{"formula": "PtHfSi2", "sg": "Pmn21, No. 31", "xc": "rVV10", "volume [Å³ per atom]": 15.9}
{"formula": "Cu3PSe4", "sg": "Pmn21", "case": "-0.5% biaxial strain in the (100) plane", "xc": "PET-OMAD-S (machine-learned potential)", "energy relative to the unstrained cell [meV/atom]": 0.391, "mean in-plane stress, positive in tension [GPa]": -0.626}
{"formula": "Cu5NiSn2", "sg": "Pmm2", "xc": "PET-OMat-S (machine-learned potential)", "remark": "without LO-TO splitting", "highest zone-center phonon frequency [cm⁻¹]": 222}
{"formula": "WTiCN", "sg": "R3m, No. 160", "xc": "PW91", "density of states within about 0.2 eV of the Fermi level [states/eV per atom]": 0.343, "mean Fermi velocity [10⁵ m/s]": 6.047}
{"formula": "HfWO5", "sg": "C2/m", "case": "Cm order with 71% unlike pairs", "xc": "PET-OMat-S (machine-learned potential)", "volume [Å³ per atom]": 14.6}
{"formula": "Ni3Ag3Sn2", "sg": "Pmm2", "xc": "GGA-PBE", "density of states within about 0.2 eV of the Fermi level [states/eV per atom]": 0.613}
{"formula": "Sn2GeSiO8", "sg": "Cmmm, No. 65", "case": "(001)-plane biaxial strain: +4.5%, cell clamped out of plane", "xc": "SCAN", "calculated band gap [eV]": 0.84}
{"formula": "HfSSe", "case": "nanosheet, in-plane strain: +2.25%, biaxial", "xc": "DFT-LDA", "remark": "without LO-TO splitting", "highest zone-center phonon frequency [cm⁻¹]": 299}